Calculated properties

Formula & Space group & Theory & Remark & E_f [eV/atom] \\
\hline
CdOZr₃ & Cmcm & MACE-MPA-0 (machine-learned potential) & - & -1.13 \\
Cu5PO4Te & P4/nmm & HSE06 & - & -0.97 \\
HgPbSSe & R-3m & SCAN+rVV10 & doubtful: it includes the strain energy of another functional's geometry & -0.32 \\
Ga₅In₂Sb₇ & R3m & PET-OMat-S+D3(BJ) (machine-learned potential) & - & -0.05 \\
Br₆K₂LiSc & P4/mbm & PBEsol & - & -1.80 \\
Ca₂Cu₄GeS₈Si & Amm2 & r2SCAN & - & -0.95 \\
PtSeTe & P6₃mc & PET-OMat-S (machine-learned potential) & doubtful: it includes the strain energy of another functional's geometry & -0.06 \\
Ga₂Hf₃ & P4/mbm & SevenNet-l3i5 (machine-learned potential) & - & -0.48 \\
Ga₄La₅ & C2/m & HSE06 & doubtful: it includes the strain energy of another functional's geometry & -0.61 \\
IrMn₃ & Pm-3n & MACE-MPA-0 (machine-learned potential) & not the ground state & -0.13 \\
NiSe₆V₂ & C2/m & HSE06 & doubtful: it includes the strain energy of another functional's geometry & -0.62 \\
Ni₃Pt₅ & Cmmm & MS-B86bl & doubtful: it includes the strain energy of another functional's geometry & -0.10 \\